DFT results

Sn35Si32Bi10 in P3, no spin by DFT-r2SCAN => density 5.21 g/cm³, cohesive energy 3.66 eV/atom, states at Fermi level 0.019 per eV per atom